Calculated properties

| crystal | symmetry | system | theory | remark | result |
|---|---|---|---|---|---|
| monoclinic ZrO₂ | - | Oᵢ-Si_Zr, O site (3 × Zr, 2.05–2.16 Å), q = -2 | r2SCAN meta-GGA | such values missed their lab check | initial-state O 1s core-level binding energy shift relative to the pristine crystal for an atom 0.5 Å from the defect center -0.63 eV; initial-state O 1s core-level binding energy shift relative to the pristine crystal for an atom 2.2 Å from the defect center 0.16 eV; initial-state O 1s core-level binding energy shift relative to the pristine crystal for an atom 2.3 Å from the defect center -0.26 eV; initial-state O 1s core-level binding energy shift relative to the pristine crystal for an atom 2.4 Å from the defect center -0.27 eV; initial-state O 1s core-level binding energy shift relative to the pristine crystal for an atom 2.5 Å from the defect center -0.97 eV; initial-state O 1s core-level binding energy shift relative to the pristine crystal for an atom 2.8 Å from the defect center -0.34 eV |
| HfZrO4 | Pc | Ga on Hf's site next to interstitial H, polar orthorhombic phase, Hf and Zr in alternate (001) planes, charge -2 | r2SCAN meta-GGA | such values missed their lab check | initial-state O 1s core-level binding energy shift relative to the pristine crystal for an atom 4.5 Å from the defect center -0.40 eV; initial-state O 1s core-level binding energy shift relative to the pristine crystal for an atom 4.7 Å from the defect center -0.40 eV |
| α-quartz SiO₂ | - | C_Si-C_O, charge state 0 | r2SCAN meta-GGA | such values missed their lab check | oxygen 1s initial-state core-level shift (CLS) in binding energy with respect to the pristine crystal, for the one atom with the lower value among 2 inequivalent types 1.9 Å from the center of the defect 0.40 eV; initial-state O 1s core-level binding energy shift relative to the pristine crystal for an atom 1.9 Å from the defect center (higher value of 2 inequivalent site types at that distance) 0.98 eV; initial-state O 1s core-level binding energy shift relative to the pristine crystal for an atom 2.1 Å from the defect center 0.85 eV; initial-state O 1s core-level binding energy shift relative to the pristine crystal for an atom 2.7 Å from the defect center -0.03 eV; initial-state O 1s core-level binding energy shift relative to the pristine crystal for an atom 3.0 Å from the defect center -0.03 eV; initial-state O 1s core-level binding energy shift relative to the pristine crystal for an atom 3.2 Å from the defect center -0.23 eV |
| monoclinic HfO₂ | - | Oᵢ-Zr_Hf, O site (3 × Hf, 2.04–2.14 Å), q = 0 | r2SCAN meta-GGA | such values missed their lab check | initial-state O 1s core-level binding energy shift relative to the pristine crystal for an atom 3.0 Å from the defect center 0.08 eV; oxygen 1s initial-state core-level shift (CLS) in binding energy with respect to the pristine crystal, for the one atom with the lower value among 2 inequivalent types 3.1 Å from the center of the defect -0.08 eV; initial-state O 1s core-level binding energy shift relative to the pristine crystal for an atom 3.1 Å from the defect center (higher value of 2 inequivalent site types at that distance) -0.02 eV; initial-state O 1s core-level binding energy shift relative to the pristine crystal for an atom 3.2 Å from the defect center 0.07 eV; initial-state chemical shift of the oxygen 1s binding energy, referenced to the perfect host, for the atom with the 3rd highest value among 3 distinct kinds located 3.5 Å from the centre of the defect -0.10 eV; O 1s BE shift vs. defect-free bulk in the initial-state approximation (single atom 3.5 Å from the defect centre, 2nd highest in value of 3 environments at this distance) 0.02 eV |
| alpha-Al2O3 | R-3c | C on Al's site next to interstitial O, charge -3 | r2SCAN meta-GGA | such values missed their lab check | initial-state O 1s core-level binding energy shift relative to the pristine crystal for an atom 1.1 Å from the defect center -0.71 eV; initial-state O 1s core-level binding energy shift relative to the pristine crystal for an atom 1.5 Å from the defect center -0.32 eV; initial-state O 1s core-level binding energy shift relative to the pristine crystal for an atom 2.2 Å from the defect center -2.76 eV; oxygen 1s initial-state core-level shift (CLS) in binding energy with respect to the pristine crystal, for the one atom with the lower value among 2 inequivalent types 2.5 Å from the center of the defect -2.38 eV; initial-state O 1s core-level binding energy shift relative to the pristine crystal for an atom 2.5 Å from the defect center (higher value of 2 inequivalent site types at that distance) -2.28 eV; initial-state O 1s core-level binding energy shift relative to the pristine crystal for an atom 2.7 Å from the defect center -1.38 eV |
| InGaZnO4 | P2/m | Li on Zn's site next to a vacancy of O, Ga and Zn ordered in rows, charge +1, on the O site with 1 Zn at 1.98 Å and 3 In at 2.15 to 2.17 Å | r2SCAN meta-GGA | such values missed their lab check | initial-state O 1s core-level binding energy shift relative to the pristine crystal for an atom 3.7 Å from the defect center 0.67 eV; initial-state O 1s core-level binding energy shift relative to the pristine crystal for an atom 4.3 Å from the defect center 0.61 eV; initial-state O 1s core-level binding energy shift relative to the pristine crystal for an atom 4.5 Å from the defect center 0.60 eV |
| β-Ga₂O₃ | C2/m | Hᵢ-Al_Ga, Ga site (6 × O, 1.94–2.08 Å), q = +1 | r2SCAN meta-GGA | such values missed their lab check | O 1s core-electron binding energy shift ΔCEBE referenced to defect-free bulk (initial-state model, mean of 2 atoms at a distance of 3.8 Å from the defect centre) 0.46 eV; initial-state O 1s core-level binding energy shift relative to the pristine crystal for an atom 4.6 Å from the defect center 0.54 eV; initial-state O 1s core-level binding energy shift relative to the pristine crystal for an atom 4.9 Å from the defect center 0.41 eV |
| bixbyite In₂O₃ | - | point defect Bi_In, charge state +2, at the In site with 6 O neighbors at 2.18 Å | r2SCAN meta-GGA | such values missed their lab check | O 1s core-electron binding energy shift ΔCEBE referenced to defect-free bulk (initial-state model, mean of 6 atoms at a distance of 2.1 Å from the defect centre) 1.53 eV |